First-principles data

ZnMgO2 (Pmc2_1, no. 26) ([100] axis strained uniaxially by +1%) was studied in PBEsol, where its lowest Γ-point phonon frequency excluding acoustic modes (imaginary reported as negative) equals 97.62 1/cm.

When unstrained ZnSe0.5Te0.5 (alloy, F-43m) is measured, the band gap is 2.3 eV. Within GW (G0W0 from PBE), Zn2TeSe (P-4m2) (+1% biaxial strain in the (100) plane) is found to have a theoretical direct gap E_g,dir of 1.497 eV.